DFT results

| compound | space group | case | functional | remark | result | lab value |
|---|---|---|---|---|---|---|
| zinc-blende Si0.5Ge0.5 (110) | - | 7.8-Å-thick slab passivated with hydrogen | revTPSS | - | EA 3.44 eV | - |
| LiC6 | P6/mmm | - | GGA-PBEsol | - | cell length a 4.310 Å; cell parameter along the c axis 3.657 Å; crystal density 2.230 g/cm³; mean nearest-neighbor separation 1.561 Å; shortest nearest-neighbor distance 1.434 Å | a = 4.305, c = 3.706 Å (first-stage graphite intercalation compound) |
| ordered Ta0.5Nb0.5N (11-20) | #187 | 7.4 Å thick film | GGA-PBE | - | work function Φ 4.25 eV | - |
| PtSSe | - | phosphorus-on-selenium substitution in a sheet, substitution level 1/12 | GGA-PBE | doubtful: it includes the strain energy of another functional's geometry | substitutional energy 0.85 eV | - |
| BaNi2P4 | I4/mmm | neutral Ba vacancy, 28-atom cell | GGA-PBEsol | - | mean radial shift ⟨Δr⟩ of the defect's first neighbours (negative if inward) -0.009 Å; maximum host-atom displacement Δr_max 0.093 Å | - |
| Ti3Co3Ge2Si | #174 | - | GGA-PBE | doubtful: it includes the strain energy of another functional's geometry | formation energy -0.59 eV/atom | - |
| In2SbBi | #99 | tin-on-bismuth substitution, substitution level 1/8 | PBE+D3(BJ) | doubtful | D(E) averaged from about 0.4 eV below to about 0.4 eV above EF 0.346 states/eV per atom | - |
| tetragonal AgI | P4/nmm | sheet, 2 layers | r2SCAN+rVV10 | - | EA 3.79 eV | - |